{"formula": "silver indium gallium oxide (Ag2InGaO4)", "sg": "No. 164", "xc": "M06-HF", "calculated band gap [eV]": 9.51}